Calculated properties

Calculations on the etch step (*O)2SiCl2 + HCl(g) + H2O(g) → (*O)SiCl3 + *OH + H2O(g) (HCl breaking the Si-O back bond, with H2O as the proton's relay; once the site has reacted with 1 HCl) on amorphous SiO2 with a surface OH concentration of 4.1 × 10¹⁴ cm⁻² (at the Si that starts bonded to O at 1.60, O at 1.61, Cl at 2.02 and Cl at 2.04 Å, whose 1.61 Å bond breaks, 1.45 nm² cell) with HSE06-D3(BJ)//r²SCAN+rVV10 with a CCSD(T) cluster correction (remark: not checked against measurements; a proton is already shared or passed in the adsorbed state; one patch of a glass that a learned potential made; one site of one small amorphous model; the surface is metastable, as it has a lower form) yield an E_coads (both molecules before reaction, negative when bound) of -0.99 eV.